Calculated properties

Within harmonic transition-state theory on RPBE//rev-vdW-DF2, dissociation of Rh(acac)(CO)2* into Rh(CO)2* and acac* on Rh(111) holding 15.9 Zn adatoms per nm² (1.57 nm² cell, acac: acetylacetonate) (remark: the saddle is mainly another motion than the bond's breaking; may be too fast, as any rise to the separated fragments isn't counted; the reactant is unbound in this method, so this means little) is found to have a log10 of the forward rate coefficient in s⁻¹ at 200 °C of 7.6, a log10 of the forward rate coefficient in s⁻¹ at 300 °C of 8.6 and a log10 of the forward rate coefficient in s⁻¹ at 400 °C of 9.3.